First-principles data

| compound | space group | functional | calculated band gap [eV] |
|---|---|---|---|
| Ca3BiI3 | Pm-3m | HSE06 | 1.99 |